First-principles data

1T-NbSe2 (P-3m1) by rev-vdW-DF2 → bulk modulus 45 GPa; vs experiment: NbSe2 (P63/mmc): bulk modulus 41 GPa
Zn₂SnSe₄ (I4̄2m) by SevenNet-0 (machine-learned potential) → bulk modulus 30 GPa
Hg3ZnS3Te (Pm) by MACE-MPA-0 (machine-learned potential) → bulk modulus 43 GPa
FeGaAl (P4₂/mmc) by DFT-r2SCAN (remark: not the ground state) → bulk modulus 116 GPa
CuIrNiAl (Pmmm) by DFT-PBEsol → bulk modulus 220 GPa
CaLi4Sb2 (R-3m) by SevenNet-0 (machine-learned potential) → bulk modulus 33 GPa
TiNb3CN3 (P3m1) by PET-OMAD-S (machine-learned potential) → bulk modulus 280 GPa
NaBiTi₂O₆ (C2/c) by HISS → bulk modulus 43 GPa